Computed values

Task: estimate the r2SCAN meta-GGA result for an In atom (bonded to 5 O at 2.03 to 2.35 Å) in low-density non-crystalline InGaZnO4 (mass density 5.24 g/cm³) (defect-free, quenched sample 2) (remark: such values missed their lab check, which had only other elements; a learned potential made the glass).
Answer: ¹¹⁵In nuclear quadrupole coupling constant (C_Q) -241 MHz and quadrupole asymmetry parameter η 0.70